Compound, System, Method, Remark, Result
InGaZnO₄ with an amorphous structure, "O atom (bonded to 2 In and 1 Zn at 1.94 to 2.13 Å), pristine, quenched model 2", HSE06 on r²SCAN geometries, such values missed their lab check; a learned potential made the glass, C_Q(¹⁷O) 5.61 MHz
isolated C⁰–Sc⁰ atom pair, "lowest potential curve found, separated-atom asymptote set to zero", scalar-relativistic CCSD(T), not checked against measurements, pair interaction energy at an interatomic distance of 0.8 Å 62.31 eV; pair interaction energy at an interatomic distance of 0.9 Å 35.14 eV; pair interaction energy at an interatomic distance of 1 Å 19.67 eV; pair interaction energy at an interatomic distance of 1.1 Å 10.64 eV; pair interaction energy at an interatomic distance of 1.2 Å 5.359 eV; pair interaction energy at an interatomic distance of 1.3 Å 2.111 eV
gas-phase dissociative ionization e⁻ + GeMe2(OH)2 → GeMe(OH)2 + CH3⁺ + 2 e⁻, -, CCSD(T)//ωB97X-D3(BJ), not checked against measurements, 0 K thermochemical threshold energy 13.30 eV
the reaction SiF2CH3* → SiFCH3* + F* on Si-terminated PtSi(011) (axes b < a < c), -, harmonic transition-state theory on optB88-vdW//rev-vdW-DF2, the same calculation in rev-vdW-DF2 missed its lab check on barriers, "log₁₀ of the forward rate constant kf (s⁻¹) at 200 °C 5.8; log₁₀ of the forward rate constant kf (s⁻¹) at 300 °C 7.0; log₁₀ of the forward rate constant kf (s⁻¹) at 400 °C 7.8; log10 of the site-normalized backward rate constant in s⁻¹ at unit coverages, 300 °C 7.2"